Relaxed structures from a DFT study of these cases:
- a Si dangling bond (backed by two O and one Si) with P in place of the Si near the interface of SiO2 on Si(111)
- a Si dangling bond (backed by two O and one Si) near the interface of SiO2 on Si(111)

They can include metastable forms and reference structures, such as a clean host or a free molecule. Learned potentials proposed many of the starting structures, and made any amorphous part.

A periodic cell (H5O85PSi181, charge -2), relaxed in r2SCAN:
272
Lattice="11.5491 0 0 0 13.3358 0 -0.2515 0.7446 30.4363" pbc="T T T"
Si 9.526 3.633 0.559
Si 7.596 0.199 0.66
Si 11.417 0.276 0.697
Si 1.939 3.447 0.732
Si 0.018 6.899 0.716
Si 3.742 6.939 0.726
Si 1.831 10.273 0.72
Si 5.585 10.335 0.689
Si 9.562 10.259 0.679
Si 3.761 0.384 0.782
Si 5.654 3.596 0.813
Si 7.604 6.856 0.845
Si 7.63 2.462 1.391
Si 11.439 2.505 1.434
Si 7.566 9.166 1.357
Si 1.829 12.517 1.439
Si 1.883 5.716 1.473
Si 9.597 5.809 1.485
Si 11.47 9.131 1.485
Si 3.732 9.153 1.523
Si 5.654 12.52 1.513
Si 9.522 12.466 1.491
Si 5.644 5.815 1.573
Si 3.8 2.496 1.749
Si 7.629 2.459 3.784
Si 11.454 2.482 3.815
Si 1.857 5.762 3.842
Si 9.57 5.791 3.84
Si 7.594 9.145 3.761
Si 11.457 9.126 3.838
Si 1.828 12.486 3.815
Si 9.528 12.464 3.845
Si 5.667 5.808 3.908
Si 3.753 9.14 3.869
Si 5.671 12.484 3.866
Si 3.775 2.476 4.04
Si 9.54 1.356 4.614
Si 7.625 4.682 4.598
Si 11.475 4.682 4.648
Si 1.83 7.999 4.616
Si 5.689 8.042 4.637
Si 9.516 8.026 4.597
Si 7.599 11.346 4.615
Si 3.74 11.369 4.641
Si 11.461 11.354 4.614
Si 1.808 1.351 4.658
Si 5.726 1.352 4.673
Si 3.761 4.707 4.726
Si 1.821 1.342 7.015
Si 5.713 1.338 7.017
Si 9.542 1.347 6.977
Si 7.625 4.681 6.961
Si 11.472 4.68 6.999
Si 1.836 8.001 6.975
Si 5.692 8.026 6.996
Si 9.528 8.013 6.969
Si 7.611 11.331 6.979
Si 11.463 11.346 6.976
Si 3.75 11.352 7.002
Si 3.765 4.693 7.055
Si 3.763 0.24 7.788
Si 7.63 0.214 7.774
Si 11.451 0.221 7.785
Si 1.836 3.569 7.801
Si 5.71 3.569 7.765
Si 9.54 3.568 7.759
Si 3.762 6.917 7.796
Si 7.61 6.897 7.772
Si 11.459 6.906 7.772
Si 1.824 10.219 7.769
Si 5.679 10.242 7.784
Si 9.542 10.228 7.77
Si 5.721 3.559 10.108
Si 9.547 3.564 10.11
Si -0.076 6.899 10.137
Si 3.762 6.894 10.149
Si 7.615 6.887 10.138
Si 1.823 10.201 10.128
Si 5.686 10.224 10.144
Si 9.553 10.215 10.135
Si 7.628 13.539 10.125
Si 11.457 13.547 10.142
Si 1.843 3.57 10.151
Si 3.769 13.57 10.156
Si -0.09 2.449 10.902
Si 7.638 2.428 10.886
Si 3.791 2.482 10.903
Si 5.683 5.764 10.918
Si 9.552 5.785 10.908
Si 3.751 9.111 10.926
Si 7.622 9.116 10.915
Si 1.838 12.42 10.901
Si 5.697 12.445 10.927
Si 9.537 12.431 10.933
Si 1.838 5.787 10.957
Si 11.455 9.098 10.98
Si 7.655 2.416 13.234
Si -0.075 2.458 13.245
Si 3.806 2.51 13.254
Si 5.676 5.742 13.276
Si 1.835 5.788 13.332
Si 9.563 5.778 13.257
Si 3.741 9.091 13.277
Si 7.637 9.102 13.272
Si 1.841 12.392 13.252
Si 5.7 12.438 13.287
Si 9.534 12.431 13.291
Si -0.104 9.074 13.368
Si 1.884 1.323 13.86
Si 5.708 1.353 14.013
Si 7.644 4.64 13.969
Si 5.694 7.98 13.963
Si 9.576 1.322 14.068
Si -0.092 4.656 14.1
Si -0.108 11.32 14.093
Si 3.778 11.303 14.062
Si 7.614 11.314 14.105
Si 3.743 4.709 14.202
Si 1.843 7.992 14.179
Si 9.495 7.952 14.165
Si 1.944 1.324 16.144
Si 7.667 4.576 16.289
Si 5.719 7.969 16.278
Si 9.616 1.313 16.435
Si 5.71 1.359 16.352
Si 3.786 11.275 16.416
Si -0.081 4.685 16.477
Si -0.134 11.315 16.457
Si 7.627 11.308 16.484
Si 3.738 4.769 16.646
Si 9.478 7.869 16.562
Si 1.841 8.008 16.572
Si 3.807 13.53 17.04
Si 5.712 3.59 17.126
Si 0.082 13.583 17.07
Si 7.623 13.583 17.12
Si 1.804 3.45 17.163
Si 9.566 3.514 17.241
Si 7.449 6.699 17.227
Si 5.716 10.125 17.182
Si 1.798 10.266 17.21
Si 9.505 10.107 17.279
Si -0.069 6.886 17.374
Si 3.863 7.115 17.416
H 3.769 13.597 18.52
O 0.522 0.466 18.656
O 1.571 2.983 18.743
O 5.891 3.786 18.76
O 6.859 6.319 18.756
O 5.725 9.832 18.815
O 1.69 10.461 18.817
O 7.458 13.725 18.753
O 9.529 3.417 18.905
O 9.451 9.92 18.916
O 4.212 7.645 18.973
O 9.722 5.941 19.451
Si 1.198 1.635 19.554
P 11.223 6.732 19.612
Si 6.406 5.032 19.665
Si 4.819 8.918 19.831
Si 9.285 4.517 20.089
Si 8.08 13.274 20.157
O 9.577 0.497 20.309
O 2.524 1.065 20.282
Si 2.013 9.839 20.299
O 8.091 11.675 20.265
O 3.649 9.843 20.418
Si 9.065 10.391 20.406
O 7.715 4.53 20.47
O 1.403 8.418 20.531
O 0.135 1.963 20.718
O 5.209 5.353 20.71
O 5.764 8.525 21.113
O 10.409 10.739 21.193
O 7.216 0.557 21.34
O 8.236 9.299 21.261
O 1.497 11.027 21.313
Si 10.636 0.957 21.428
O 4.769 1.444 21.513
O 10.077 4.227 21.455
Si 3.172 1.504 21.685
H 1.41 7.631 21.707
Si 0.093 11.403 21.978
O -0.154 13.005 22.011
O 2.719 3.012 22.076
Si 6.86 9.209 22.107
Si 6.053 0.95 22.342
Si 5.16 5.577 22.314
O 9.953 1.855 22.598
O 1.349 7.056 22.59
O 6.376 10.665 22.631
O 6.646 6.126 22.663
Si 10.401 3.413 22.807
O 3.975 6.571 22.785
O 2.678 13.848 22.877
O 0.399 3.443 23.162
O 5.077 4.189 23.157
O 6.614 2.094 23.319
O 5.632 13.049 23.265
Si 1.967 3.489 23.439
Si 2.495 6.499 23.512
O 7.134 8.436 23.522
O 0.06 10.892 23.506
O 2.363 4.939 23.931
Si 6.071 11.637 23.874
Si 7.028 6.906 24.015
O 9.689 4.066 24.088
Si 5.991 3.312 24.151
Si 2.285 0.829 24.422
O 2.356 2.43 24.615
O 8.418 6.348 24.653
O 0.763 13.733 24.706
O 7.227 4.073 24.836
O 4.836 11.164 24.797
H 9.868 13.164 24.82
Si 0.736 10.645 24.934
O 2.314 10.972 24.945
O 7.356 11.811 24.862
O 2.393 7.201 25.003
Si 8.651 4.786 25.06
O 5.794 6.619 25.053
O 0.586 9.106 25.33
O 5.058 2.804 25.373
O 3.309 13.358 25.386
Si 3.554 11.764 25.578
Si 11.104 13.134 25.598
O 0.006 11.623 26.002
Si 1.471 7.979 26.059
Si 7.549 12.02 26.454
O 9.116 4.662 26.608
Si 5.715 6.269 26.633
O 7.528 13.588 26.841
O 10.89 0.67 26.938
Si 5.075 3.238 26.928
O 0.343 7.166 26.934
O 8.947 11.336 26.905
O 5.755 4.705 27.033
O 7.035 7.005 27.169
O 2.459 8.623 27.189
O 3.774 11.513 27.169
O 4.359 6.82 27.28
O 6.375 11.3 27.271
O 3.604 3.284 27.571
O 5.901 2.139 27.768
O 8.466 2.453 27.846
O 10.928 3.17 27.846
O 10.63 9.403 27.808
O 1.535 1.746 27.927
Si 9.417 3.742 27.904
Si 7.298 1.373 27.979
Si -0.067 1.66 28.05
Si 3.752 8.116 28.007
O 4.889 9.262 27.995
Si 5.016 10.869 27.989
O 9.473 7.073 28.076
Si 10.914 7.809 28.055
Si 9.3 10.291 28.086
O 8.058 9.249 28.214
Si 7.971 7.636 28.282
Si 2.667 2.611 28.688
O 9.21 4.484 29.335
O 7.317 0.72 29.455
O 11.051 1.06 29.488
O 0.012 7.615 29.52
O 3.381 7.726 29.521
O 9.435 11.112 29.468
O 5.057 11.364 29.519
O 3.496 1.558 29.613
O 1.972 3.796 29.573
O 7.285 7.242 29.674
H 1.597 10.973 29.663
H 5.236 4.356 29.767

A periodic cell (H5O85PSi181), relaxed in r2SCAN:
272
Lattice="11.5491 0 0 0 13.3358 0 -0.2515 0.7446 30.4363" pbc="T T T"
Si 9.537 3.628 0.542
Si 7.617 0.203 0.638
Si 11.438 0.284 0.685
Si 1.952 3.452 0.731
Si 0.03 6.903 0.723
Si 3.751 6.935 0.731
Si 1.851 10.277 0.709
Si 5.606 10.338 0.68
Si 9.586 10.264 0.66
Si 3.779 0.39 0.772
Si 5.669 3.6 0.806
Si 7.614 6.855 0.835
Si 7.589 9.17 1.337
Si 7.644 2.465 1.38
Si 11.452 2.511 1.427
Si 1.848 12.522 1.427
Si 1.894 5.719 1.478
Si 9.607 5.809 1.471
Si 11.49 9.139 1.477
Si 3.752 9.156 1.511
Si 5.675 12.527 1.495
Si 9.542 12.473 1.473
Si 5.657 5.818 1.57
Si 3.816 2.501 1.743
Si 7.616 9.159 3.743
Si 7.644 2.473 3.775
Si 11.468 2.495 3.808
Si 1.871 5.774 3.843
Si 9.585 5.803 3.829
Si 11.476 9.142 3.83
Si 1.847 12.498 3.804
Si 9.547 12.48 3.827
Si 5.683 5.821 3.903
Si 3.773 9.153 3.857
Si 5.691 12.5 3.851
Si 3.79 2.488 4.034
Si 9.552 1.37 4.605
Si 7.64 4.697 4.592
Si 11.486 4.695 4.642
Si 1.848 8.016 4.606
Si 9.533 8.041 4.587
Si 5.711 8.059 4.625
Si 3.76 11.384 4.628
Si 7.618 11.362 4.598
Si 11.476 11.372 4.605
Si 1.821 1.363 4.652
Si 5.742 1.367 4.668
Si 3.776 4.719 4.722
Si 1.832 1.358 7.012
Si 5.728 1.361 7.013
Si 9.552 1.369 6.97
Si 3.781 4.712 7.049
Si 7.64 4.705 6.955
Si 11.485 4.701 6.992
Si 1.854 8.026 6.962
Si 9.545 8.039 6.962
Si 5.713 8.052 6.984
Si 3.77 11.376 6.991
Si 7.629 11.36 6.964
Si 11.473 11.37 6.966
Si 7.641 0.238 7.773
Si 11.454 0.244 7.788
Si 3.778 0.262 7.785
Si 1.847 3.586 7.789
Si 5.726 3.594 7.766
Si 9.552 3.592 7.755
Si 3.782 6.942 7.777
Si 7.626 6.926 7.771
Si 11.476 6.93 7.757
Si 1.838 10.247 7.752
Si 5.701 10.269 7.775
Si 9.552 10.257 7.766
Si 1.853 3.589 10.136
Si 5.735 3.593 10.111
Si 9.555 3.598 10.106
Si -0.058 6.93 10.12
Si 3.785 6.93 10.126
Si 7.628 6.93 10.14
Si 1.833 10.238 10.109
Si 5.706 10.264 10.136
Si 9.557 10.26 10.136
Si 7.633 13.573 10.126
Si 11.451 13.578 10.149
Si 3.78 0.26 10.153
Si -0.088 2.479 10.896
Si 3.802 2.51 10.892
Si 7.649 2.461 10.893
Si 1.866 5.812 10.918
Si 5.696 5.804 10.918
Si 9.567 5.825 10.894
Si 3.766 9.152 10.891
Si 7.635 9.158 10.929
Si 1.838 12.455 10.888
Si 5.708 12.479 10.942
Si -0.086 9.135 10.952
Si 9.526 12.47 10.969
Si -0.08 2.482 13.24
Si 3.82 2.535 13.239
Si 7.667 2.456 13.242
Si 9.588 5.83 13.244
Si 3.76 9.147 13.234
Si 1.83 12.438 13.235
Si 1.884 5.807 13.282
Si 5.693 5.792 13.28
Si -0.098 9.123 13.333
Si 7.643 9.161 13.296
Si 5.707 12.478 13.311
Si 9.5 12.477 13.345
Si 1.888 1.364 13.848
Si 7.669 4.691 13.944
Si 5.718 1.397 14.027
Si -0.049 4.701 14.038
Si 5.695 8.04 13.965
Si 3.763 11.352 14.039
Si 9.575 1.377 14.125
Si 1.863 8.022 14.07
Si 11.428 11.364 14.074
Si 3.776 4.717 14.194
Si 9.516 8.007 14.157
Si 7.586 11.346 14.211
Si 1.929 1.343 16.131
Si 7.704 4.659 16.258
Si 5.685 8.036 16.283
Si 5.716 1.41 16.369
Si -0.01 4.716 16.388
Si 1.878 8.019 16.429
Si 3.727 11.34 16.388
Si 11.368 11.355 16.431
Si 9.607 1.395 16.518
Si 3.783 4.717 16.644
Si 9.477 7.947 16.561
Si 7.535 11.322 16.642
Si 3.797 13.583 17.04
Si 1.753 10.261 17.103
Si 0.073 13.611 17.072
Si 1.82 3.447 17.163
Si 5.82 3.635 17.174
Si 9.627 3.667 17.236
Si 7.449 6.792 17.17
Si -0.045 6.925 17.221
Si 7.602 13.64 17.181
Si 3.85 7.028 17.322
Si 5.531 10.145 17.306
Si 9.487 10.166 17.337
H 3.753 13.623 18.519
O 1.533 2.983 18.738
O 6.913 6.475 18.724
O 1.614 10.28 18.737
O 0.56 13.77 18.652
O 7.406 0.55 18.804
O 6.193 3.865 18.778
O 9.754 3.888 18.88
O 4.136 7.401 18.929
O 5.177 9.838 18.914
O 9.565 9.975 18.988
P 0.311 6.67 19.52
Si 1.205 1.619 19.552
Si 6.594 5.172 19.663
O 10.287 6.312 19.937
Si 4.487 8.697 19.874
O 0.488 8.228 20.029
Si 1.54 9.493 20.136
O 7.924 11.669 20.066
Si 9.571 4.841 20.186
Si 8.015 13.275 20.153
O 2.545 1.082 20.278
O 9.543 13.752 20.323
Si 8.861 10.389 20.384
O 7.982 4.941 20.467
O 3.059 9.105 20.526
O 0.123 1.901 20.712
O 5.335 5.353 20.677
O 7.939 9.232 21.029
O 5.479 8.492 21.162
O 1.007 10.55 21.222
Si 10.629 0.886 21.418
O 7.215 13.799 21.42
O 4.78 1.412 21.544
O 10.225 4.221 21.509
O 9.958 10.762 21.493
Si 3.18 1.474 21.702
O -0.149 12.898 21.933
Si 6.677 9.167 22.046
Si -0.171 11.283 22.033
O 2.718 2.972 22.124
Si 5.192 5.511 22.282
Si 6.042 0.895 22.398
O 9.974 1.802 22.594
O 1.409 6.913 22.571
O 6.295 10.647 22.586
O 6.641 6.098 22.676
O 3.942 6.451 22.743
Si 10.436 3.352 22.846
H 0.601 7.268 22.949
O 2.668 13.786 22.859
O 5.105 4.115 23.097
O 0.418 3.355 23.276
O 5.577 13.006 23.314
O 6.625 2.033 23.369
Si 1.99 3.393 23.517
O 7.074 8.421 23.45
Si 2.55 6.375 23.591
O -0.016 10.86 23.571
Si 6.04 11.581 23.878
O 2.399 4.839 24.036
Si 7.015 6.904 24.01
O 9.678 4.041 24.081
Si 6 3.283 24.152
Si 2.291 0.727 24.42
O 8.421 6.353 24.626
O 2.392 2.319 24.66
O 0.764 13.635 24.682
O 7.221 4.082 24.811
O 4.824 11.056 24.797
O 7.342 11.752 24.842
O 2.301 10.893 24.931
H 9.877 13.086 24.852
Si 8.647 4.784 25.048
O 2.39 7.165 25.008
Si 0.719 10.598 24.972
O 5.786 6.618 25.051
O 0.585 9.035 25.303
O 5.048 2.829 25.373
O 3.317 13.257 25.372
Si 3.549 11.667 25.581
Si 11.117 13.08 25.625
Si 1.483 7.949 26.091
O 0.031 11.575 26.061
Si 7.546 11.985 26.436
O 9.114 4.67 26.593
Si 5.732 6.265 26.638
O 7.523 13.555 26.818
O 10.926 0.658 26.933
Si 5.092 3.244 26.934
O 8.948 11.307 26.885
O 5.797 4.703 27.036
O 0.358 7.135 26.955
O 7.046 7.024 27.15
O 2.484 8.609 27.183
O 3.762 11.431 27.171
O 4.365 6.798 27.28
O 6.37 11.265 27.251
O 3.627 3.312 27.582
O 5.913 2.124 27.748
O 8.478 2.434 27.782
O 10.935 3.169 27.809
O 10.639 9.379 27.785
Si 7.312 1.355 27.949
O 1.557 1.765 27.911
Si 9.421 3.728 27.878
Si -0.043 1.668 28.036
Si 3.769 8.09 28.023
O 4.912 9.225 28.033
Si 5.027 10.834 27.995
O 9.478 7.055 28.083
Si 10.917 7.791 28.066
Si 9.317 10.279 28.078
O 8.075 9.242 28.238
Si 7.978 7.63 28.285
Si 2.682 2.627 28.686
O 9.21 4.452 29.317
O 7.348 0.723 29.435
O 9.475 11.113 29.45
O 11.075 1.079 29.477
O 0.023 7.617 29.526
O 3.371 7.694 29.525
O 5.076 11.365 29.511
O 3.51 1.57 29.607
O 1.979 3.806 29.572
O 7.28 7.222 29.668
H 1.617 10.977 29.653
H 5.25 4.365 29.761

A periodic cell (H5O85PSi181, charge -1, net moment 1 μB), relaxed in r2SCAN:
272
Lattice="11.5491 0 0 0 13.3358 0 -0.2515 0.7446 30.4363" pbc="T T T"
Si 9.536 3.631 0.554
Si 7.607 0.196 0.653
Si 11.43 0.275 0.691
Si 1.951 3.444 0.726
Si 0.027 6.895 0.71
Si 3.752 6.936 0.719
Si 1.845 10.269 0.716
Si 5.595 10.332 0.681
Si 9.574 10.257 0.672
Si 3.773 0.381 0.774
Si 5.667 3.593 0.807
Si 7.614 6.852 0.84
Si 7.577 9.163 1.348
Si 7.642 2.459 1.386
Si 11.451 2.504 1.429
Si 1.841 12.513 1.433
Si 1.893 5.714 1.467
Si 9.607 5.807 1.481
Si 3.745 9.149 1.52
Si 11.482 9.129 1.478
Si 5.666 12.517 1.506
Si 9.535 12.465 1.485
Si 5.653 5.812 1.567
Si 3.813 2.494 1.743
Si 7.639 2.458 3.779
Si 11.464 2.481 3.81
Si 1.866 5.761 3.836
Si 9.58 5.79 3.835
Si 7.605 9.144 3.753
Si 11.469 9.126 3.832
Si 1.84 12.484 3.81
Si 9.539 12.464 3.839
Si 5.676 5.807 3.902
Si 3.764 9.138 3.866
Si 5.682 12.482 3.861
Si 3.785 2.474 4.033
Si 9.548 1.355 4.611
Si 7.632 4.682 4.595
Si 11.483 4.681 4.645
Si 1.839 7.998 4.613
Si 5.7 8.04 4.635
Si 9.525 8.026 4.593
Si 7.609 11.345 4.611
Si 3.75 11.367 4.64
Si 11.47 11.355 4.613
Si 1.817 1.351 4.656
Si 5.735 1.351 4.671
Si 3.768 4.706 4.723
Si 1.828 1.344 7.014
Si 5.72 1.339 7.016
Si 9.547 1.347 6.975
Si 7.631 4.682 6.958
Si 11.478 4.682 6.997
Si 1.843 8.003 6.972
Si 5.699 8.026 6.995
Si 9.535 8.015 6.966
Si 7.619 11.334 6.978
Si 11.468 11.347 6.974
Si 3.759 11.354 7.002
Si 3.77 4.694 7.051
Si 3.769 0.242 7.791
Si 7.634 0.217 7.776
Si 11.455 0.225 7.79
Si 1.84 3.571 7.801
Si 5.714 3.571 7.766
Si 9.544 3.57 7.759
Si 3.767 6.918 7.796
Si 7.616 6.899 7.775
Si 11.463 6.908 7.771
Si 1.829 10.222 7.768
Si 5.688 10.242 7.789
Si 9.547 10.23 7.773
Si 5.72 3.563 10.11
Si 9.546 3.569 10.11
Si -0.077 6.903 10.136
Si 3.764 6.899 10.149
Si 7.615 6.894 10.143
Si 1.823 10.206 10.128
Si 5.689 10.228 10.15
Si 9.554 10.222 10.14
Si 7.629 13.544 10.127
Si 11.459 13.556 10.148
Si 1.843 3.574 10.152
Si 3.77 13.573 10.158
Si 7.636 2.434 10.891
Si 3.789 2.487 10.907
Si 11.456 2.457 10.905
Si 5.681 5.77 10.922
Si 9.55 5.789 10.91
Si 3.75 9.117 10.927
Si 7.625 9.121 10.927
Si 1.837 12.425 10.904
Si 5.697 12.45 10.934
Si 9.536 12.439 10.942
Si 1.839 5.792 10.957
Si 11.456 9.103 10.982
Si 7.649 2.422 13.237
Si -0.085 2.46 13.251
Si 3.802 2.516 13.257
Si 5.672 5.749 13.281
Si 1.835 5.794 13.331
Si 9.561 5.783 13.263
Si 3.739 9.1 13.278
Si 7.634 9.111 13.287
Si 1.838 12.401 13.253
Si 5.698 12.444 13.294
Si 9.526 12.436 13.301
Si -0.105 9.084 13.371
Si 1.878 1.331 13.863
Si 5.702 1.358 14.019
Si 7.639 4.646 13.972
Si 5.688 7.987 13.969
Si 9.566 1.328 14.075
Si -0.091 4.665 14.105
Si -0.113 11.33 14.096
Si 3.774 11.312 14.063
Si 7.608 11.322 14.129
Si 3.738 4.713 14.204
Si 1.841 7.997 14.177
Si 9.497 7.958 14.17
Si 1.933 1.323 16.147
Si 7.658 4.582 16.293
Si 5.708 7.979 16.283
Si 9.605 1.32 16.443
Si 5.699 1.364 16.357
Si 3.777 11.284 16.415
Si -0.085 4.69 16.477
Si 7.615 11.315 16.515
Si 11.404 11.321 16.457
Si 3.731 4.768 16.648
Si 9.461 7.875 16.569
Si 1.837 8.017 16.57
Si 3.797 13.535 17.047
Si 5.706 3.594 17.131
Si 0.071 13.588 17.075
Si 7.611 13.597 17.137
Si 1.796 3.448 17.163
Si 9.557 3.524 17.245
Si 7.435 6.703 17.229
Si 5.696 10.131 17.199
Si 1.791 10.277 17.204
Si 9.502 10.11 17.291
Si -0.083 6.896 17.357
Si 3.855 7.113 17.416
H 3.759 13.6 18.526
O 0.514 0.471 18.656
O 1.552 2.992 18.743
O 5.89 3.792 18.762
O 6.855 6.325 18.758
O 5.676 9.835 18.828
O 1.682 10.474 18.81
O 7.446 13.768 18.764
O 9.53 3.443 18.906
O 9.486 9.888 18.925
O 4.197 7.627 18.975
O 9.738 5.961 19.486
Si 1.187 1.64 19.559
P 11.267 6.674 19.637
Si 6.401 5.038 19.67
Si 4.788 8.903 19.845
Si 9.284 4.527 20.105
O 8.08 11.665 20.186
Si 8.069 13.269 20.154
O 2.517 1.073 20.277
Si 1.966 9.816 20.286
O 9.566 13.823 20.32
O 3.598 9.793 20.439
Si 9.05 10.388 20.397
O 7.713 4.543 20.473
O 1.328 8.396 20.47
O 0.119 1.966 20.716
O 5.202 5.355 20.711
O 5.743 8.522 21.119
O 8.21 9.3 21.241
O 10.365 10.757 21.22
O 1.457 10.991 21.312
Si 10.628 0.955 21.435
O 7.208 13.839 21.36
O 4.769 1.425 21.503
O 10.075 4.226 21.466
Si 3.172 1.499 21.683
H 1.388 7.599 21.711
Si 0.069 11.402 21.991
O -0.149 13.008 22.01
O 2.728 3.01 22.074
Si 6.844 9.211 22.105
Si 6.045 0.935 22.347
Si 5.157 5.578 22.316
O 9.945 1.854 22.604
O 1.341 7.05 22.587
O 6.368 10.672 22.624
O 6.643 6.131 22.659
Si 10.404 3.408 22.816
O 3.968 6.572 22.78
O 2.674 13.844 22.872
O 0.406 3.428 23.155
O 5.076 4.191 23.158
O 6.612 2.094 23.302
O 5.615 13.05 23.288
Si 1.972 3.482 23.438
Si 2.492 6.496 23.511
O 7.131 8.44 23.518
O 0.043 10.897 23.519
O 2.357 4.937 23.926
Si 6.064 11.633 23.878
Si 7.028 6.909 24.012
Si 5.996 3.31 24.143
O 9.704 4.071 24.098
Si 2.286 0.824 24.42
O 2.365 2.425 24.613
O 8.418 6.35 24.649
O 0.764 13.733 24.706
O 7.235 4.07 24.823
O 4.833 11.148 24.8
H 9.87 13.159 24.824
Si 0.731 10.645 24.942
O 2.31 10.966 24.943
O 7.354 11.804 24.86
O 5.795 6.619 25.049
O 2.387 7.203 24.995
Si 8.654 4.788 25.059
O 0.579 9.105 25.334
O 5.07 2.799 25.369
O 3.309 13.349 25.382
Si 3.551 11.755 25.576
Si 11.106 13.134 25.601
O 0.011 11.626 26.014
Si 1.469 7.978 26.057
Si 7.552 12.015 26.451
O 9.111 4.662 26.61
Si 5.718 6.269 26.628
O 7.536 13.583 26.838
O 10.892 0.677 26.937
Si 5.088 3.237 26.923
O 0.344 7.16 26.932
O 8.949 11.328 26.902
O 5.768 4.705 27.027
O 7.033 7.015 27.165
O 2.46 8.618 27.186
O 3.772 11.507 27.169
O 4.36 6.814 27.277
O 6.378 11.298 27.272
O 3.618 3.284 27.569
O 5.914 2.141 27.767
O 10.937 3.176 27.847
O 10.634 9.398 27.809
O 1.544 1.748 27.921
O 8.481 2.446 27.85
Si 9.424 3.741 27.901
Si 7.309 1.369 27.974
Si -0.058 1.665 28.045
Si 3.755 8.112 28
O 4.891 9.257 27.995
Si 5.017 10.865 27.984
O 9.474 7.069 28.074
Si 10.916 7.804 28.051
Si 9.306 10.289 28.084
O 8.063 9.249 28.23
Si 7.973 7.636 28.279
Si 2.678 2.61 28.681
O 9.217 4.483 29.334
O 11.065 1.063 29.486
O 0.016 7.608 29.517
O 3.385 7.721 29.518
O 9.45 11.115 29.465
O 5.059 11.36 29.517
O 7.325 14.05 29.453
O 3.505 1.555 29.609
O 1.986 3.794 29.571
O 7.291 7.232 29.673
H 1.613 10.969 29.66
H 5.252 4.353 29.762
